DFT results

When a nanosheet of S2 Se2 Sn1 Zr1 (uniaxial strain of -2% parallel to the shortest primitive vector) is calculated with GGA-PBE (remark: doubtful), the electron work function is 5.89 eV. When a nanosheet of vanadium(IV) sulfide (VS₂) (uniaxial strain of +1.5% parallel to the shortest primitive vector) is calculated with DFT-LDA, the electron work function is 6.25 eV. We ran GGA-PBE on a nanosheet of S5 Se1 Sn1 W2 (remark: doubtful) and found that its electron work function is 5.46 eV. When a sheet of VNBr is calculated with RPBE (remark: doubtful), the electron work function is 5.45 eV. We ran GGA-PBEsol on a nanosheet of ordered Hf₀.₅Ti₀.₅SeTe (remark: doubtful) and found that its electron work function is 4.92 eV. We ran DFT-LDA on a sheet of As (remark: doubtful) and found that its electron work function is 4.10 eV. When a nanosheet of Cl1 I1 Ni1 (in-plane strain: -1.2%, biaxial) is calculated with GGA-PBEsol (remark: doubtful), the electron work function is 4.66 eV. When a nanosheet of Sn1 Te4 Zr1 is calculated with HSE06 hybrid DFT (remark: doubtful: this k-mesh is coarse for a metal), the electron work function is 5.49 eV. We ran GGA-PBE on a nanosheet of Pt1 S8 Sn2 V1 (in-plane strain: -1.6%, biaxial) and found that its electron work function is 5.85 eV. We ran GGA-PBEsol on a nanosheet of nickelous oxide (NiO) and found that its electron work function is 5.01 eV. We ran GGA-PBE on a nanosheet of Br2 La1 Zr1 (remark: doubtful) and found that its electron work function is 4.21 eV. We ran RPBE on a nanosheet of S1 Se1 V1 (fixed TiSSe cell) (remark: doubtful) and found that its electron work function is 5.35 eV. When a nanosheet of F1 N1 Pb1 Sn1 (in-plane strain: +1.2%, biaxial) is calculated with WC (remark: doubtful: it relaxed to a cell whose proportions differ from the given one's by over 8%), the electron work function is 4.83 eV. We ran WC on a nanosheet of tantalum disulphide (TaS₂) and found that its electron work function is 5.19 eV. When a sheet of TiMo3Se4Te4 (on the lattice of Hf3TiSe4Te4) is calculated with PBE+SOC (remark: doubtful), the electron work function is 5.05 eV. We ran revPBE on a nanosheet of indium sesquitelluride (In₂Te₃) and found that its electron work function is 5.34 eV.